DFT results

Task: estimate the ωB97X-D3(BJ) result for the post-reaction complex for the gas-phase ligand metathesis Ir(CH3)F5 + Al(CH3)3 → Ir(CH3)2F4 + Al(CH3)2F (multiplicity = 4).
Answer: sum of atomic spin populations over the first reactant 1.96